wurtzite AlN, complex formed by a beryllium-for-aluminum substitution and the nitrogen vacancy, charge -1, spin 1/2, about Cs symmetry, nucleus: N with 4 Al at 1.88 to 1.91 Å, 1.91 Å from the atom with the most spin, mean of 2 alike | DD-PBE0 on HSE06 geometries | ¹⁴N isotropic hyperfine coupling constant: 15.2 MHz | nitrogen-14 anisotropic hyperfine parameter (A∥ − a)/2: 1.21 MHz | e²Qq/h (¹⁴N): 0.12 MHz | net unpaired spin inside the atomic Voronoi polyhedron: 0.028 electrons